{"formula": "Ca2MgRh3", "sg": "P63/mmc", "xc": "r²SCAN", "Bader partial charge averaged over Ca sites [e]": 1.30, "Bader partial charge averaged over Mg sites [e]": 1.48, "Bader partial charge averaged over Rh sites [e]": -1.36}
{"formula": "hexagonal Nd₃UO₆Cl₃", "sg": "P6₃/m", "xc": "r²SCAN", "ΔHf [eV/atom]": -3.4}
{"formula": "trigonal Ca₂InGa₆", "sg": "P3̄m1", "xc": "r²SCAN", "electronic DOS at the Fermi energy [per eV per atom]": 0.33}
{"formula": "hexagonal CmHBr₂", "sg": "P6₃/mmc", "xc": "r2SCAN+rVV10", "distance to the convex hull [meV per atom]": 0.0, "cohesion energy [eV/atom]": 4.02, "density [g/cm^3]": 7.31, "total magnetic moment [μB per formula unit]": 0.00, "formation energy with SOC [eV/atom]": -1.645}
{"formula": "Pd7Cu2Ag3", "sg": "Fmmm", "xc": "r²SCAN", "atomic volume [A^3/atom]": 15}
{"formula": "orthorhombic C₁₂H₈INO₂", "sg": "Fdd2", "xc": "r2SCAN+rVV10 shifted to the HSE06 gap", "a-axis refractive index at 589 nm": 1.66, "b-axis refractive index at 589 nm": 1.99, "refractive index at 589 nm for light polarized along c": 2.77}
{"formula": "VRu3Si", "sg": "Cmcm", "xc": "r²SCAN", "V 3d orbital occupancy per atom": 3.7, "centroid of the occupied V 3d PDOS (EF = 0) [eV]": -3.13, "Ru 4d orbital occupancy per atom": 7.4, "centroid of the occupied Ru 4d PDOS (EF = 0) [eV]": -3.11, "Si 3p orbital occupancy per atom": 2.8, "centroid of the occupied Si 3p PDOS (EF = 0) [eV]": -4.92}
{"formula": "C34H26Co2N8O10", "sg": "P-1", "xc": "r2SCAN+rVV10 shifted to the HSE06 gap", "589 nm refractive index for polarization 42° off the c-axis": 1.59, "n(589 nm) at 52° from the b axis": 1.78, "refractive index at 589 nm in a direction 53° from the a axis": 1.89}
{"formula": "monoclinic Ge₂TeSe", "sg": "Pm", "xc": "r2SCAN+rVV10", "elastic modulus c44 [GPa]": 15.0, "elastic modulus c55 [GPa]": 11.9, "elastic modulus c66 [GPa]": 56.7, "elastic modulus c15 [GPa]": 6.6, "elastic modulus c25 [GPa]": 6.8, "elastic modulus c35 [GPa]": 8.2}
{"formula": "Na3Pr2TbTe6", "sg": "C2/m", "xc": "HSE", "remark": "4f levels left out", "calculated direct gap Eg^dir [eV]": 2.29, "calculated band gap including spin-orbit coupling [eV]": 1.43, "calculated minimum direct band gap with spin-orbit coupling [eV]": 2.19}
{"formula": "trigonal SrCa₂Sb₂", "sg": "P3̄m1", "case": "121Sb Mössbauer parameters", "xc": "r2SCAN+rVV10", "δIS (Sb, rel. to InSb) [mm/s]": 1.53, "Sb Mössbauer quadrupole coupling constant e²qQ [mm/s]": -0.98, "Vzz at the Sb nucleus [×10²¹ V/m²]": 2.25, "η of the EFG at Sb": 0.00}
{"formula": "trigonal AgPd₂Se₃", "sg": "P3̄m1", "xc": "r²SCAN", "electronic DOS at the Fermi energy [per eV per atom]": 0.053}